We ran r²SCAN on SrRu2O6 (space group P-31m) (+0.8% biaxial strain in the (10-10) plane) and found that its E(ε) − E(0) is 0.590 meV atom⁻¹ and its average in-plane stress (tensile positive) is 0.937 GPa.

We ran r2SCAN+SOC on BaPdZnIn (space group R3m) and found that its density of states within about 0.2 eV of the Fermi energy is 0.490 states/eV per atom and its average Fermi velocity is 5.059 10⁵ m/s.

We ran LDA on AlNbO₄ (space group P2/c, monoclinic) (remark: doubtful: it includes the strain energy of another functional's geometry) and found that its ΔH_f is -3.3 eV/atom.

We ran GGA-PBEsol on Cu2CrScO4 (space group C2/m) and found that its volumetric mass density is 5.150 g/cm³, its mean nearest-neighbour (NN) spacing is 1.874 angstrom, its cell length a is 5.327 angstrom, its b-axis lattice constant is 3.091 angstrom, its lattice parameter c is 11.28 angstrom and its angle between the a and c axes of the conventional cell is 90.10 degrees.